DFT results

- SrNbB4 (P6/mmm, no. 191): LDA formation energy per atom -0.47 eV atom⁻¹
- HfNbS3Te (P3m1): MS-PBEl (remark: doubtful: it includes the strain energy of another functional's geometry) formation energy per atom -1.00 eV atom⁻¹
- NpAs2 (Cmce): GGA-PBEsol formation energy per atom -0.42 eV atom⁻¹
- HfNbO4 (I-4m2, no. 119): LDA (remark: doubtful: it includes the strain energy of another functional's geometry) formation energy per atom -3.43 eV atom⁻¹
- C13H10N4Te5 (C2, no. 5): r2SCAN+D3(BJ)-ATM formation energy per atom 0.13 eV atom⁻¹
- Ta6Al7 (R-3m, no. 166): optPBE-vdW formation energy per atom -0.24 eV atom⁻¹
- TiW2Al5 (P4/mmm): BEEF-vdW formation energy per atom -0.17 eV atom⁻¹
- RhPtAl2 (Fm-3m): MACE-MPA-0 (machine-learned potential) formation energy per atom -1.00 eV atom⁻¹